HCl adsorption on clean Ia-3 Y2O3(111), associative (non-dissociative) adsorption at 0.52 nm⁻²
functional: r2SCAN+rVV10
remark: at best metastable, as a reacted form is lower in r2SCAN+rVV10
min. d(Cl–Y), adsorbate Cl to surface Y: 3.26 angstrom
largest change in chlorine-hydrogen bond length on adsorption: 0.009 angstrom